Simulation summary

Calculations on polar orthorhombic HfO2 (space group 29) with a cation-site Ti fraction of 6.25% ((001) film at -1% biaxial strain, one quasi-random Hf30Ti2O64 cell, single domain, axis 1 the long one and 3 along the polarization as counted from fluorite) with DFT (PBEsol) (remark: not checked against measurements) yield a piezoelectric tensor component e33 of -1.07 C m⁻², a piezoelectric tensor component e31 of -1.47 C m⁻², a piezoelectric tensor component e32 of -1.55 C m⁻², a piezoelectric tensor component e15 of -0.20 C m⁻² and a piezoelectric tensor component e24 of 0.81 C m⁻².

Calculations on Gd–Si co-doped polar o-phase ZrO2 (Pca2_1) with Gd on 6.25% and Si on 3.12% of cation sites, compensated by vacancies on 1.56% of O sites (stress-free, one quasi-random Zr29Gd2SiO63 cell, single domain, axis 1 the long one and 3 along the polarization as counted from fluorite) with HSE06 hybrid DFT (remark: not checked against measurements; functionals disagree widely) yield a piezoelectric tensor component e33 of -0.53 C m⁻².

With r2SCAN+rVV10, we obtain for wurtzite-structure AlN containing 16.7 at.% beryllium and 16.7 at.% titanium relative to total cations (stress-free, one quasi-random Al32Be8Ti8N48 cell, single domain) (remark: not checked against measurements) a piezoelectric tensor component e33 of 2.31 C m⁻², a piezoelectric tensor component e31 of -0.47 C m⁻², a piezoelectric tensor component e15 of -0.10 C m⁻² and an effective thin-film piezoelectric coefficient e31,f of -1.55 C m⁻².

With r2SCAN+rVV10, we obtain for wurtzite-structure Al0.67Sc0.33N containing 8.33 at.% magnesium and 8.33 at.% hafnium relative to total cations (stress-free, one quasi-random Al24Sc16Hf4Mg4N48 cell, single domain) (remark: not checked against measurements) a piezoelectric tensor component e33 of 3.44 C m⁻², a piezoelectric tensor component e31 of -0.82 C m⁻², a piezoelectric tensor component e15 of -0.18 C m⁻² and an effective thin-film piezoelectric coefficient e31,f of -4.19 C m⁻².

Calculations on wurtzite-structure AlN containing 8.33 at.% calcium and 8.33 at.% tin relative to total cations (stress-free, one quasi-random Al40Ca4Sn4N48 cell, single domain) with DFT-LDA (remark: not checked against measurements) yield a piezoelectric tensor component e33 of 1.64 C m⁻², a piezoelectric tensor component e31 of -0.68 C m⁻², a piezoelectric tensor component e15 of -0.43 C m⁻² and an effective thin-film piezoelectric coefficient e31,f of -1.29 C m⁻².

Calculations on w-GaN:(Zn,O) with Zn substituting 4.17% of cations and O substituting 4.17% of anions (stress-free, one quasi-random Ga46Zn2N46O2 cell, single domain) with r2SCAN meta-GGA (remark: not checked against measurements) yield a piezoelectric tensor component e33 of 0.75 C m⁻², a piezoelectric tensor component e31 of -0.40 C m⁻², a piezoelectric tensor component e15 of -0.28 C m⁻² and an effective thin-film piezoelectric coefficient e31,f of -0.59 C m⁻².

Calculations on Y- and F-doped o-ZrO2 (Pca2₁), Y on 3.12% of cation sites and F on 1.56% of anion sites (stress-free, one quasi-random Zr31YO63F cell, single domain, axis 1 the long one and 3 along the polarization as counted from fluorite) with DFT-LDA (remark: not checked against measurements) yield a piezoelectric tensor component e33 of -1.72 C m⁻², a piezoelectric tensor component e31 of -1.16 C m⁻², a piezoelectric tensor component e32 of -1.67 C m⁻², a piezoelectric tensor component e15 of -0.18 C m⁻² and a piezoelectric tensor component e24 of 0.76 C m⁻².

With r2SCAN+rVV10, we obtain for polar orthorhombic (Pca21) Hf0.5Zr0.5O2 with Ce on 6.25% of the cation sites ((111) film at +2% biaxial strain, one quasi-random Hf15Zr15Ce2O64 cell, single domain, axis 1 the long one and 3 along the polarization as counted from fluorite) (remark: not checked against measurements) a piezoelectric tensor component e33 of -1.53 C m⁻², a piezoelectric tensor component e31 of -2.44 C m⁻², a piezoelectric tensor component e32 of -1.88 C m⁻², a piezoelectric tensor component e15 of -0.37 C m⁻² and a piezoelectric tensor component e24 of 0.69 C m⁻².

Calculations on Hf0.5Zr0.5O2 (polar orthorhombic, Pca2_1) with Sc on 6.25% of cation sites and O-site vacancies of which 1.56% of O sites are compensating and 3.12% uncompensated (stress-free, one quasi-random Hf15Zr15Sc2O61 cell, single domain, axis 1 the long one and 3 along the polarization as counted from fluorite) with DFT-LDA (remark: not checked against measurements) yield a piezoelectric tensor component e33 of -1.81 C m⁻², a piezoelectric tensor component e31 of -0.96 C m⁻², a piezoelectric tensor component e32 of -1.40 C m⁻², a piezoelectric tensor component e15 of -0.12 C m⁻² and a piezoelectric tensor component e24 of 0.70 C m⁻².

With DFT-LDA, we obtain for polar orthorhombic Hf0.5Zr0.5O2 (space group 29) with a cation-site Sn fraction of 18.8% (stress-free, one quasi-random Hf13Zr13Sn6O64 cell, single domain, axis 1 the long one and 3 along the polarization as counted from fluorite) (remark: not checked against measurements) a piezoelectric tensor component e33 of -2.32 C m⁻², a piezoelectric tensor component e31 of -2.69 C m⁻², a piezoelectric tensor component e32 of -1.90 C m⁻², a piezoelectric tensor component e15 of -0.38 C m⁻² and a piezoelectric tensor component e24 of 0.45 C m⁻².

Calculations on Al0.67Sc0.33N (wurtzite), Si content 12.5% of cation sites, compensating cation vacancies 4.17% of cation sites (stress-free, one quasi-random Al24Sc16Si6N48 cell, single domain) with r2SCAN+rVV10 (remark: not checked against measurements) yield a piezoelectric tensor component e33 of 2.16 C m⁻², a piezoelectric tensor component e31 of -0.51 C m⁻², a piezoelectric tensor component e15 of -0.27 C m⁻² and an effective thin-film piezoelectric coefficient e31,f of -1.64 C m⁻².

With r2SCAN meta-GGA, we obtain for Mg-doped polar orthorhombic Hf0.5Zr0.5O2 (Pca2₁) with Mg on 3.12% of cation sites and charge-compensating vacancies on 1.56% of O sites ((001) film at -3% biaxial strain, one quasi-random Zr16Hf15MgO63 cell, single domain, axis 1 the long one and 3 along the polarization as counted from fluorite) (remark: not checked against measurements; functionals disagree widely) a piezoelectric tensor component e33 of -0.04 C m⁻².

Calculations on wurtzite-structure Al0.67Sc0.33N containing 2.08 at.% zinc and 2.08 at.% hafnium relative to total cations (stress-free, one quasi-random Al30Sc16HfZnN48 cell, single domain) with HSE06 hybrid DFT (remark: not checked against measurements) yield a piezoelectric tensor component e33 of 2.63 C m⁻², a piezoelectric tensor component e31 of -0.72 C m⁻², a piezoelectric tensor component e15 of -0.23 C m⁻² and an effective thin-film piezoelectric coefficient e31,f of -2.47 C m⁻².

With r2SCAN meta-GGA, we obtain for polar o-ZrO2 co-doped on the cation sublattice with In (3.12%) and Nb (3.12%) (stress-free, one quasi-random Zr30InNbO64 cell, single domain, axis 1 the long one and 3 along the polarization as counted from fluorite) (remark: not checked against measurements) a piezoelectric tensor component e33 of -1.54 C m⁻², a piezoelectric tensor component e31 of -2.25 C m⁻², a piezoelectric tensor component e32 of -1.97 C m⁻², a piezoelectric tensor component e15 of -0.34 C m⁻² and a piezoelectric tensor component e24 of 0.74 C m⁻².

Calculations on wurtzite-structure AlN containing 8.33 at.% magnesium and 8.33 at.% germanium relative to total cations (stress-free, one quasi-random Al40Mg4Ge4N48 cell, single domain) with DFT-LDA (remark: not checked against measurements) yield a piezoelectric tensor component e33 of 1.60 C m⁻², a piezoelectric tensor component e31 of -0.64 C m⁻², a piezoelectric tensor component e15 of -0.37 C m⁻² and an effective thin-film piezoelectric coefficient e31,f of -1.14 C m⁻².

With HSE06 hybrid DFT, we obtain for wurtzite-structure AlN containing 4.17 at.% strontium and 4.17 at.% germanium relative to total cations (stress-free, one quasi-random Al44Sr2Ge2N48 cell, single domain) (remark: not checked against measurements) a piezoelectric tensor component e33 of 1.50 C m⁻², a piezoelectric tensor component e31 of -0.52 C m⁻², a piezoelectric tensor component e15 of -0.37 C m⁻² and an effective thin-film piezoelectric coefficient e31,f of -0.98 C m⁻².